We ran DFT-r2SCAN on La-substituted polar orthorhombic HfO2 with La on 6.25% of cation sites and 1.56% of the O sites vacant to compensate it (film orientation (001), -1% biaxial strain, single quasi-random Hf30La2O63 supercell, lowest unconstrained path located for switching 32 formula units) (remark: not checked against measurements) and found that its activation barrier for ferroelectric switching is 33.5 meV per formula unit.
When Ca-substituted polar orthorhombic HfO2 with Ca on 6.25% of cation sites and 3.12% of the O sites vacant to compensate it (film orientation (111), -2% biaxial strain, single quasi-random Hf30Ca2O62 supercell, lowest unconstrained path located for switching 32 formula units) is calculated with HSE06 on r²SCAN+rVV10 geometries (remark: not checked against measurements), the activation barrier for ferroelectric switching is 23.5 meV per formula unit.
When cerium-doped ZrO2 in the polar Pca2_1 phase, Ce on 12.5% of cation sites ((001) layer under equibiaxial strain of -2%, one Zr28Ce4O64 special quasi-random cell, domain-wall-free switching with interchange of spacer and polar sublayers) is calculated with HSE06 on r²SCAN+rVV10 geometries (remark: not checked against measurements), the activation barrier for ferroelectric switching is 22.7 meV per formula unit.
We ran DFT-r2SCAN on the polar Pca2₁ phase of HfO2 with 6.25 cat.% Si and 6.25 cat.% Sn (stress-free cell, one SQS of composition Hf28Si2Sn2O64, uniform +P to -P reversal, polar ↔ spacer layers) (remark: not checked against measurements; the polar phase is strongly distorted) and found that its activation barrier for ferroelectric switching is 6.6 meV per formula unit, its energy offset of the reversed-polarization state from the starting state, without dopant migration is -1.4 meV per formula unit and its P_s along c (ΔP/2) is 28.2 μC cm⁻².
When the polar Pca2₁ phase of ZrO2 with 6.25 cat.% Ge and 6.25 cat.% Ti (zero stress, one Zr28Ge2Ti2O64 SQS supercell, best unconstrained minimum-energy path found for switching 32 f.u.) is calculated with HSE06 on r²SCAN+rVV10 geometries (remark: not checked against measurements; the polar phase is strongly distorted; the path passes a structure below both polar states), the activation barrier for ferroelectric switching is 0.2 meV per formula unit.
We ran DFT (LDA) on the polar Pca2₁ phase of HfO2 with 3.12 cat.% Mg and 3.12 cat.% W (stress-free cell, one SQS of composition Hf30MgWO64, uniform +P to -P reversal, polar ↔ spacer layers) (remark: not checked against measurements) and found that its activation barrier for ferroelectric switching is 114.0 meV per formula unit, its energy offset of the reversed-polarization state from the starting state, without dopant migration is -0.8 meV per formula unit and its P_s along c (ΔP/2) is 56.4 μC cm⁻².
We ran DFT (LDA) on w-ZnO with 2.08% Ge and 2.08% compensating vacancies on the cation sublattice (no applied stress, one quasirandom Zn46GeO48 supercell, single-domain homogeneous reversal by way of the h-BN-type structure) (remark: not checked against measurements) and found that its activation barrier for ferroelectric switching is 106.1 meV per formula unit, its energy offset of the reversed-polarization state from the starting state, without dopant migration is 0.0 meV per formula unit and its P_s along c (ΔP/2) is 87.9 μC cm⁻².
When titanium-doped HfO2 in the polar Pca2_1 phase, Ti on 6.25% of cation sites (film orientation (111), -2% biaxial strain, single quasi-random Hf30Ti2O64 supercell, lowest unconstrained path located for switching 32 formula units) is calculated with DFT (LDA) (remark: not checked against measurements), the activation barrier for ferroelectric switching is 26.1 meV per formula unit.
When wurtzite Zn0.67Mg0.33O:Li (8.33% of cation sites) with compensating O vacancies (4.17% of O sites) (zero stress, one Zn28Mg16Li4O46 SQS supercell, best unconstrained minimum-energy path found for switching 48 f.u.) is calculated with r²SCAN+rVV10 (remark: not checked against measurements), the activation barrier for ferroelectric switching is 36.0 meV per formula unit.
We ran DFT (LDA) on wurtzite GaN with Sr on 16.7% of the cation sites and Sn on 16.7% of the cation sites (stress-free, one quasi-random Ga32Sr8Sn8N48 cell, uniform polarization reversal through the layered hexagonal structure) (remark: not checked against measurements) and found that its activation barrier for ferroelectric switching is 347.9 meV per formula unit, its energy offset of the reversed-polarization state from the starting state, without dopant migration is -8.7 meV per formula unit and its P_s along c (ΔP/2) is 119.5 μC cm⁻².
We ran HSE06 on r²SCAN+rVV10 geometries on cerium-doped Hf0.5Zr0.5O2 in the polar Pca2_1 phase, Ce on 12.5% of cation sites (biaxially strained (-2%) (001) film, single Hf14Zr14Ce4O64 SQS, coherent polarization reversal through the tetragonal structure) (remark: not checked against measurements) and found that its activation barrier for ferroelectric switching is 37.1 meV per formula unit.
We ran r²SCAN+rVV10 on Sc-substituted polar orthorhombic Hf0.5Zr0.5O2 with Sc on 12.5% of cation sites and 3.12% of the O sites vacant to compensate it ((111)-oriented film at +2% epitaxial strain, biaxial, one Hf14Zr14Sc4O62 special quasirandom structure, uniform switching through the Pbcm phase, oxygen ions passing through the cation planes) (remark: not checked against measurements; the polar phase is strongly distorted) and found that its activation barrier for ferroelectric switching is 148.3 meV per formula unit, its energy offset of the reversed-polarization state from the starting state, without dopant migration is -2.8 meV per formula unit, its P_s along c (ΔP/2) is 80.5 μC cm⁻² and its P_s (⊥ film plane) is 45.6 μC cm⁻².
When polar orthorhombic (Pca21) Hf0.5Zr0.5O2 with La on 6.25% of the cation sites and Ta on 6.25% of the cation sites ((001) film at 0% biaxial strain, one quasi-random Hf14Zr14La2Ta2O64 cell, uniform polarization reversal with the polar and spacer layers swapping roles) is calculated with r²SCAN+rVV10 (remark: not checked against measurements), the activation barrier for ferroelectric switching is 43.5 meV per formula unit, the energy offset of the reversed-polarization state from the starting state, without dopant migration is -4.5 meV per formula unit and the P_s along c (ΔP/2) is 51.4 μC cm⁻².
When wurtzite AlN co-doped with Be (25% of cation sites) and Ti (25% of cation sites) (no applied stress, one quasirandom Al24Be12Ti12N48 supercell, single-domain homogeneous reversal by way of the h-BN-type structure) is calculated with DFT-r2SCAN (remark: not checked against measurements), the activation barrier for ferroelectric switching is 114.6 meV per formula unit, the energy offset of the reversed-polarization state from the starting state, without dopant migration is 7.4 meV per formula unit and the P_s along c (ΔP/2) is 121.4 μC cm⁻².
When w-AlN with 6.25% Zr and 2.08% compensating vacancies on the cation sublattice ((0001)-oriented film at +3% epitaxial strain, biaxial, one Al44Zr3N48 special quasirandom structure, uniform switching through the hexagonal layered (h-BN-type) phase) is calculated with DFT-r2SCAN (remark: not checked against measurements), the activation barrier for ferroelectric switching is 150.7 meV per formula unit, the energy offset of the reversed-polarization state from the starting state, without dopant migration is 0.1 meV per formula unit and the P_s along c (ΔP/2) is 110.4 μC cm⁻².
When wurtzite AlN co-doped with Zn (16.7% of cation sites) and Zr (16.7% of cation sites) (film orientation (0001), +3% biaxial strain, single quasi-random Al32Zn8Zr8N48 supercell, lowest unconstrained path located for switching 48 formula units) is calculated with DFT-PBEsol (remark: not checked against measurements), the activation barrier for ferroelectric switching is 54.3 meV per formula unit.